First-principles data

Within LAK ΔSCF on r2SCAN geometries, an In atom (with a share of the trapped electrons; neighbours O at 2.10, 2.12 and 2.15 Å; nearest metal Ga at 2.60 Å; 4.62 Å from the defect) at interstitial H (charge -1; as a hydroxyl; nearest metals Ga at 2.5 Å, In at 2.6 Å, In at 2.8 Å, In at 2.8 Å and In at 3.1 Å) in a-InGaZnO₄ (low density, 5.24 g/cc) (remark: not checked against measurements; a learned potential made the glass; metals trap two of the electrons, and in HSE06 such forms are almost never as stable as charge +1; without the cell's charged background, about 0.2 eV higher per unit of positive charge) is found to have an In 3d chemical shift in binding energy, referenced to the average of all In sites in the defect-free film of -0.14 eV.